Y₃Rh₃Ga₈ (Immm, no. 71) (r2SCAN-optimized geometry with lattice parameters a < b < c) was studied in HSE06 hybrid DFT, where its ballistic conductance per area (across the (111) plane) equals 0.397 ×10¹⁵ S/m². a molecule of N₂ occupying an interstice of a low-density amorphous InGaZnO₄ network (mass density 5.24 g/cm³) (EF = E_CBM, with respect to N₂(g), site bordering a void, geometry at charge 0: N₂ molecule, one N with d(N–Zn) = 2.26 Å, the other without metal bonds) was studied in r2SCAN meta-GGA (remark: a learned potential made the glass; not checked against measurements; without dispersion; one site in one model), where its formation energy (charge 0) equals -0.08 eV.